{"compound": "La4Pd12In", "space_group": "Im-3m, #229", "method": "r²SCAN", "absorptive part of the interband relative permittivity at 0.5 eV": 34, "absorptive part of the interband relative permittivity at 0.75 eV": 35, "absorptive part of the interband relative permittivity at 1 eV": 30, "absorptive part of the interband relative permittivity at 1.25 eV": 20, "absorptive part of the interband relative permittivity at 1.5 eV": 16, "absorptive part of the interband relative permittivity at 2 eV": 18}
{"compound": "La2Pd3ZnAl4", "space_group": "P-4m2, #115", "method": "r²SCAN", "absorptive part of the interband relative permittivity at 0.5 eV": 95, "absorptive part of the interband relative permittivity at 0.75 eV": 43, "absorptive part of the interband relative permittivity at 1 eV": 33, "absorptive part of the interband relative permittivity at 1.25 eV": 25, "absorptive part of the interband relative permittivity at 1.5 eV": 20, "absorptive part of the interband relative permittivity at 2 eV": 13}
{"compound": "Sc2ZrInO", "space_group": "P4/mmm, #123", "method": "r²SCAN", "absorptive part of the interband relative permittivity at 3 eV": 11, "absorptive part of the interband relative permittivity at 5 eV": 6.2}
{"compound": "Ag4Zn2Sn", "space_group": "I4/mmm, #139", "method": "r²SCAN", "absorptive part of the interband relative permittivity at 0.5 eV": 108, "absorptive part of the interband relative permittivity at 0.75 eV": 50, "absorptive part of the interband relative permittivity at 1 eV": 71, "absorptive part of the interband relative permittivity at 1.25 eV": 50, "absorptive part of the interband relative permittivity at 1.5 eV": 27, "absorptive part of the interband relative permittivity at 2 eV": 18}
{"compound": "Mo2Ga5", "space_group": "P4/mbm, #127", "method": "r²SCAN", "absorptive part of the interband relative permittivity at 3 eV": 16, "absorptive part of the interband relative permittivity at 5 eV": 16}
{"compound": "ZrGa3Al2", "space_group": "Cmmm", "method": "r²SCAN", "absorptive part of the interband relative permittivity at 0.5 eV": 104, "absorptive part of the interband relative permittivity at 0.75 eV": 61, "absorptive part of the interband relative permittivity at 1 eV": 50, "absorptive part of the interband relative permittivity at 1.25 eV": 54, "absorptive part of the interband relative permittivity at 1.5 eV": 39, "absorptive part of the interband relative permittivity at 2 eV": 27}
{"compound": "Sc2AuGe", "space_group": "P21/m, #11", "method": "r²SCAN", "absorptive part of the interband relative permittivity at 0.5 eV": 33, "absorptive part of the interband relative permittivity at 0.75 eV": 17, "absorptive part of the interband relative permittivity at 1 eV": 17, "absorptive part of the interband relative permittivity at 1.25 eV": 17, "absorptive part of the interband relative permittivity at 1.5 eV": 23, "absorptive part of the interband relative permittivity at 2 eV": 18}
{"compound": "AgIn2Al", "space_group": "R3m", "method": "r²SCAN", "absorptive part of the interband relative permittivity at 0.5 eV": 140, "absorptive part of the interband relative permittivity at 0.75 eV": 88, "absorptive part of the interband relative permittivity at 1 eV": 56, "absorptive part of the interband relative permittivity at 1.25 eV": 40, "absorptive part of the interband relative permittivity at 1.5 eV": 35, "absorptive part of the interband relative permittivity at 2 eV": 30}
{"compound": "HfV3B4", "space_group": "Pmm2, #25", "method": "r²SCAN", "absorptive part of the interband relative permittivity at 0.5 eV": 44, "absorptive part of the interband relative permittivity at 0.75 eV": 42, "absorptive part of the interband relative permittivity at 1 eV": 40, "absorptive part of the interband relative permittivity at 1.25 eV": 34, "absorptive part of the interband relative permittivity at 1.5 eV": 26, "absorptive part of the interband relative permittivity at 2 eV": 20}
{"compound": "YAg", "space_group": "Pnma, #62", "method": "r²SCAN", "absorptive part of the interband relative permittivity at 3 eV": 8.0, "absorptive part of the interband relative permittivity at 5 eV": 3.7}
{"compound": "MgIrAgZn", "space_group": "F-43m, #216", "method": "r²SCAN", "absorptive part of the interband relative permittivity at 3 eV": 7.5, "absorptive part of the interband relative permittivity at 5 eV": 4.1}
{"compound": "Sr2Ni4InSn3", "space_group": "P-4m2", "method": "r²SCAN", "absorptive part of the interband relative permittivity at 0.5 eV": 76, "absorptive part of the interband relative permittivity at 0.75 eV": 39, "absorptive part of the interband relative permittivity at 1 eV": 27, "absorptive part of the interband relative permittivity at 1.25 eV": 18, "absorptive part of the interband relative permittivity at 1.5 eV": 15, "absorptive part of the interband relative permittivity at 2 eV": 10}
{"compound": "LuOs3B2", "space_group": "P6/mmm", "method": "r²SCAN", "absorptive part of the interband relative permittivity at 0.5 eV": 84, "absorptive part of the interband relative permittivity at 0.75 eV": 43, "absorptive part of the interband relative permittivity at 1 eV": 42, "absorptive part of the interband relative permittivity at 1.25 eV": 36, "absorptive part of the interband relative permittivity at 1.5 eV": 32, "absorptive part of the interband relative permittivity at 2 eV": 9.7}
{"compound": "La4GeSb2Se", "space_group": "P2/m, #10", "method": "r²SCAN+rVV10", "absorptive part of the interband relative permittivity at 0.5 eV": 25, "absorptive part of the interband relative permittivity at 0.75 eV": 16, "absorptive part of the interband relative permittivity at 1 eV": 12, "absorptive part of the interband relative permittivity at 1.25 eV": 11, "absorptive part of the interband relative permittivity at 1.5 eV": 11, "absorptive part of the interband relative permittivity at 2 eV": 8.1}
{"compound": "ScCuZn3", "space_group": "P21/m, #11", "method": "r²SCAN", "absorptive part of the interband relative permittivity at 3 eV": 14, "absorptive part of the interband relative permittivity at 5 eV": 6.6}
{"compound": "NiPd2Zn4", "space_group": "I4/mmm, #139", "method": "r²SCAN", "absorptive part of the interband relative permittivity at 3 eV": 8.4, "absorptive part of the interband relative permittivity at 5 eV": 5.7}